We ran r²SCAN + T-matrix and Boltzmann transport on N on Ge's site in zinc-blende GeSi (F-43m) (ordered model, charge -1, N relaxed off the site, no free-carrier scattering, 1e20 defects/cm³) (remark: this method missed its lab check on dopants that give free carriers; the real, disordered material conducts heat much less well; its structure depends on the supercell's size) and found that its average phonon-defect scattering rate at 0.5 THz due to force-constant changes only is 0.13 ns⁻¹, its average phonon-defect scattering rate at 1 THz due to force-constant changes only is 3.2 ns⁻¹, its average phonon-defect scattering rate at 1.5 THz due to force-constant changes only is 48 ns⁻¹, its average phonon-defect scattering rate at 2 THz due to force-constant changes only is 230 ns⁻¹, its average phonon-defect scattering rate at 3 THz due to force-constant changes only is 62 ns⁻¹ and its average phonon-defect scattering rate at 4 THz due to force-constant changes only is 90 ns⁻¹.
We ran r²SCAN + T-matrix and Boltzmann transport on an erbium-on-silicon substitution in 3C-carborundum (F-43m) (defect charge -1, concentration 1e20 cm⁻³, carrier-phonon scattering not included) (remark: this method missed its lab check on dopants that give free carriers; the defect's scattering is probably a little low) and found that its average phonon-defect scattering rate at 2 THz due to force-constant changes only is 0.34 ns⁻¹, its average phonon-defect scattering rate at 3 THz due to force-constant changes only is 2.1 ns⁻¹, its average phonon-defect scattering rate at 4 THz due to force-constant changes only is 9.5 ns⁻¹, its average phonon-defect scattering rate at 6 THz due to force-constant changes only is 190 ns⁻¹, its average phonon-defect scattering rate at 8 THz due to force-constant changes only is 160 ns⁻¹ and its average phonon-defect scattering rate at 12 THz due to force-constant changes only is 41 ns⁻¹.
When an iron-on-gallium substitution in β-gallium sesquioxide (C2/m) (defect density 1e20 cm⁻³, oct. Ga site, charge state 0, 2S = 5) is calculated with PBEsol (partly with r²SCAN force constants) + T-matrix and Boltzmann transport (remark: the same calculation in r2SCAN missed its lab check; leaves out scattering by the defect's spin or reorientation; the change in the bonds probably reaches beyond the atoms calculated; the longest shear waves are probably too slow), the average phonon-defect scattering rate at 1 THz due to force-constant changes only is 0.018 ns⁻¹.
When a lithium-on-aluminum substitution in α-aluminum(III) oxide (defect charge -2, concentration 1e20 cm⁻³, carrier-phonon scattering not included) is calculated with r²SCAN + T-matrix and Boltzmann transport (remark: this method missed its lab check on dopants that give free carriers; the defect's scattering is probably a little low), the average phonon-defect scattering rate at 2 THz due to force-constant changes only is 0.27 ns⁻¹, the average phonon-defect scattering rate at 3 THz due to force-constant changes only is 1.4 ns⁻¹, the average phonon-defect scattering rate at 4 THz due to force-constant changes only is 6.0 ns⁻¹, the average phonon-defect scattering rate at 6 THz due to force-constant changes only is 100 ns⁻¹, the average phonon-defect scattering rate at 8 THz due to force-constant changes only is 110 ns⁻¹ and the average phonon-defect scattering rate at 12 THz due to force-constant changes only is 150 ns⁻¹.
We ran HSE06 (partly with r²SCAN force constants) + T-matrix and Boltzmann transport on a substitutional iridium impurity in diamond cubic elemental silicon (Fd-3m) (charge state q = 0, spin S = 1/2, defect density 1×10²⁰ cm⁻³) (remark: the same calculation in r2SCAN missed its lab check; leaves out scattering by the defect's spin or reorientation; rough, as its electronic state depends on the k-points) and found that its average phonon-defect scattering rate at 1 THz due to force-constant changes only is 2.4 ns⁻¹, its average phonon-defect scattering rate at 1.5 THz due to force-constant changes only is 25 ns⁻¹, its average phonon-defect scattering rate at 2 THz due to force-constant changes only is 360 ns⁻¹, its average phonon-defect scattering rate at 3 THz due to force-constant changes only is 100 ns⁻¹, its average phonon-defect scattering rate at 4 THz due to force-constant changes only is 87 ns⁻¹ and its average phonon-defect scattering rate at 6 THz due to force-constant changes only is 86 ns⁻¹.
When F on N's site in BN (F-43m) (neutral, 1e20 defects/cm³) is calculated with r²SCAN + T-matrix and Boltzmann transport (remark: this method missed its lab check; rough, as a distortion around the defect is nearly unstable), the average phonon-defect scattering rate at 3 THz due to force-constant changes only is 1.6 ns⁻¹, the average phonon-defect scattering rate at 4 THz due to force-constant changes only is 9.1 ns⁻¹, the average phonon-defect scattering rate at 6 THz due to force-constant changes only is 530 ns⁻¹, the average phonon-defect scattering rate at 8 THz due to force-constant changes only is 93 ns⁻¹, the average phonon-defect scattering rate at 12 THz due to force-constant changes only is 73 ns⁻¹ and the average phonon-defect scattering rate at 16 THz due to force-constant changes only is 140 ns⁻¹.
We ran r²SCAN + T-matrix and Boltzmann transport on Li on Ga's site in ZnInGaO4 (R3m) (ordered model, charge -2, no free-carrier scattering, 1e20 defects/cm³) (remark: this method missed its lab check on dopants that give free carriers; the defect's scattering is probably a little low; the real, disordered material conducts heat much less well) and found that its average phonon-defect scattering rate at 0.5 THz due to force-constant changes only is 0.043 ns⁻¹, its average phonon-defect scattering rate at 1 THz due to force-constant changes only is 0.72 ns⁻¹, its average phonon-defect scattering rate at 1.5 THz due to force-constant changes only is 4.8 ns⁻¹, its average phonon-defect scattering rate at 2 THz due to force-constant changes only is 62 ns⁻¹, its average phonon-defect scattering rate at 3 THz due to force-constant changes only is 47 ns⁻¹ and its average phonon-defect scattering rate at 4 THz due to force-constant changes only is 66 ns⁻¹.
We ran PBEsol (partly with r²SCAN force constants) + T-matrix and Boltzmann transport on a lanthanum-on-magnesium substitution in periclase (magnesium monoxide) (defect charge +1, concentration 1e20 cm⁻³, carrier-phonon scattering not included) (remark: the same calculation in r2SCAN missed its lab check on dopants that give free carriers; the defect's scattering is probably a little low) and found that its average phonon-defect scattering rate at 2 THz due to force-constant changes only is 0.38 ns⁻¹, its average phonon-defect scattering rate at 3 THz due to force-constant changes only is 2.5 ns⁻¹, its average phonon-defect scattering rate at 4 THz due to force-constant changes only is 11 ns⁻¹, its average phonon-defect scattering rate at 6 THz due to force-constant changes only is 140 ns⁻¹, its average phonon-defect scattering rate at 8 THz due to force-constant changes only is 160 ns⁻¹ and its average phonon-defect scattering rate at 12 THz due to force-constant changes only is 250 ns⁻¹.
When an antimony-on-silicon substitution in beta-trisilicon tetranitride (defect charge +1, concentration 1e20 cm⁻³, carrier-phonon scattering not included) is calculated with PBEsol (partly with r²SCAN force constants) + T-matrix and Boltzmann transport (remark: the same calculation in r2SCAN missed its lab check on dopants that give free carriers; the defect's scattering is probably a little low; this method makes the pure crystal's conductivity far too high), the average phonon-defect scattering rate at 2 THz due to force-constant changes only is 0.43 ns⁻¹, the average phonon-defect scattering rate at 3 THz due to force-constant changes only is 4.8 ns⁻¹, the average phonon-defect scattering rate at 4 THz due to force-constant changes only is 7.7 ns⁻¹, the average phonon-defect scattering rate at 6 THz due to force-constant changes only is 77 ns⁻¹, the average phonon-defect scattering rate at 8 THz due to force-constant changes only is 100 ns⁻¹ and the average phonon-defect scattering rate at 12 THz due to force-constant changes only is 78 ns⁻¹.
When F on O's site in monoclinic HfO2 (P21/c) (threefold O site, charge -1, no free-carrier scattering, 1e20 defects/cm³) is calculated with HSE06 (partly with r²SCAN force constants) + T-matrix and Boltzmann transport (remark: the same calculation in r2SCAN missed its lab check on dopants that give free carriers; the defect's scattering is probably a little low; the change in the bonds probably reaches beyond the atoms calculated; the host's anharmonic force constants fit less well than usual), the average phonon-defect scattering rate at 1.5 THz due to force-constant changes only is 1.8 ns⁻¹, the average phonon-defect scattering rate at 2 THz due to force-constant changes only is 6.3 ns⁻¹, the average phonon-defect scattering rate at 3 THz due to force-constant changes only is 44 ns⁻¹, the average phonon-defect scattering rate at 4 THz due to force-constant changes only is 68 ns⁻¹, the average phonon-defect scattering rate at 6 THz due to force-constant changes only is 75 ns⁻¹ and the average phonon-defect scattering rate at 8 THz due to force-constant changes only is 88 ns⁻¹.
We ran HSE06 (partly with r²SCAN force constants) + T-matrix and Boltzmann transport on Na on Ga's site in zinc-blende GaAs (F-43m) (charge -2, no free-carrier scattering, 1e20 defects/cm³) (remark: the same calculation in r2SCAN missed its lab check on dopants that give free carriers; the defect's scattering is probably a little low) and found that its average phonon-defect scattering rate at 0.5 THz due to force-constant changes only is 0.18 ns⁻¹, its average phonon-defect scattering rate at 1 THz due to force-constant changes only is 8.9 ns⁻¹, its average phonon-defect scattering rate at 1.5 THz due to force-constant changes only is 93 ns⁻¹, its average phonon-defect scattering rate at 2 THz due to force-constant changes only is 100 ns⁻¹, its average phonon-defect scattering rate at 3 THz due to force-constant changes only is 68 ns⁻¹ and its average phonon-defect scattering rate at 4 THz due to force-constant changes only is 20 ns⁻¹.
When a carbon-on-arsenic substitution in cubic boron monoarsenide (defect charge -1, concentration 1e20 cm⁻³, carrier-phonon scattering not included) is calculated with r²SCAN + T-matrix and Boltzmann transport (remark: this method missed its lab check on dopants that give free carriers), the average phonon-defect scattering rate at 1.5 THz due to force-constant changes only is 0.014 ns⁻¹, the average phonon-defect scattering rate at 2 THz due to force-constant changes only is 0.056 ns⁻¹, the average phonon-defect scattering rate at 3 THz due to force-constant changes only is 0.53 ns⁻¹, the average phonon-defect scattering rate at 4 THz due to force-constant changes only is 3.1 ns⁻¹, the average phonon-defect scattering rate at 6 THz due to force-constant changes only is 21 ns⁻¹ and the average phonon-defect scattering rate at 8 THz due to force-constant changes only is 40 ns⁻¹.
When interstitial silicon in wurtzite gallium mononitride (P6_3mc) (defect charge +4, concentration 1e20 cm⁻³, carrier-phonon scattering not included) is calculated with r²SCAN + T-matrix and Boltzmann transport (remark: this method missed its lab check on dopants that give free carriers; the defect's scattering is probably a little low), the average phonon-defect scattering rate at 1 THz due to force-constant changes only is 0.18 ns⁻¹, the average phonon-defect scattering rate at 1.5 THz due to force-constant changes only is 1.4 ns⁻¹, the average phonon-defect scattering rate at 2 THz due to force-constant changes only is 12 ns⁻¹, the average phonon-defect scattering rate at 3 THz due to force-constant changes only is 120 ns⁻¹, the average phonon-defect scattering rate at 4 THz due to force-constant changes only is 140 ns⁻¹ and the average phonon-defect scattering rate at 6 THz due to force-constant changes only is 170 ns⁻¹.
We ran HSE06 (partly with r²SCAN force constants) + T-matrix and Boltzmann transport on Be on Al's site in wurtzite AlN (P63mc) (charge -1, no free-carrier scattering, 1e20 defects/cm³) (remark: the same calculation in r2SCAN missed its lab check on dopants that give free carriers; the defect's scattering is probably a little low) and found that its average phonon-defect scattering rate at 2 THz due to force-constant changes only is 0.049 ns⁻¹, its average phonon-defect scattering rate at 3 THz due to force-constant changes only is 0.34 ns⁻¹, its average phonon-defect scattering rate at 4 THz due to force-constant changes only is 1.3 ns⁻¹, its average phonon-defect scattering rate at 6 THz due to force-constant changes only is 11 ns⁻¹, its average phonon-defect scattering rate at 8 THz due to force-constant changes only is 53 ns⁻¹ and its average phonon-defect scattering rate at 12 THz due to force-constant changes only is 110 ns⁻¹.
We ran HSE06 (partly with r²SCAN force constants) + T-matrix and Boltzmann transport on an arsenic-on-oxygen substitution in wurtzite zinc monoxide (charge state q = 0, spin S = 1/2, defect density 1×10²⁰ cm⁻³) (remark: the same calculation in r2SCAN missed its lab check; leaves out scattering by the defect's spin or reorientation) and found that its average phonon-defect scattering rate at 1.5 THz due to force-constant changes only is 42 ns⁻¹, its average phonon-defect scattering rate at 2 THz due to force-constant changes only is 130 ns⁻¹, its average phonon-defect scattering rate at 3 THz due to force-constant changes only is 82 ns⁻¹ and its average phonon-defect scattering rate at 4 THz due to force-constant changes only is 73 ns⁻¹.
We ran PBEsol (partly with r²SCAN force constants) + T-matrix and Boltzmann transport on interstitial magnesium in bixbyite diindium trioxide (defect charge +2, concentration 1e20 cm⁻³, carrier-phonon scattering not included) (remark: the same calculation in r2SCAN missed its lab check on dopants that give free carriers; the defect's scattering is probably a little low) and found that its average phonon-defect scattering rate at 0.5 THz due to force-constant changes only is 0.025 ns⁻¹, its average phonon-defect scattering rate at 1 THz due to force-constant changes only is 0.52 ns⁻¹, its average phonon-defect scattering rate at 1.5 THz due to force-constant changes only is 3.8 ns⁻¹, its average phonon-defect scattering rate at 2 THz due to force-constant changes only is 18 ns⁻¹, its average phonon-defect scattering rate at 3 THz due to force-constant changes only is 100 ns⁻¹ and its average phonon-defect scattering rate at 4 THz due to force-constant changes only is 110 ns⁻¹.
We ran r²SCAN + T-matrix and Boltzmann transport on interstitial magnesium in cubic diamond (carbon) (defect charge +2, concentration 1e20 cm⁻³, carrier-phonon scattering not included) (remark: this method missed its lab check on dopants that give free carriers) and found that its average phonon-defect scattering rate at 4 THz due to force-constant changes only is 1.1 ns⁻¹, its average phonon-defect scattering rate at 6 THz due to force-constant changes only is 6.5 ns⁻¹, its average phonon-defect scattering rate at 8 THz due to force-constant changes only is 25 ns⁻¹, its average phonon-defect scattering rate at 12 THz due to force-constant changes only is 150 ns⁻¹, its average phonon-defect scattering rate at 16 THz due to force-constant changes only is 190 ns⁻¹ and its average phonon-defect scattering rate at 24 THz due to force-constant changes only is 280 ns⁻¹.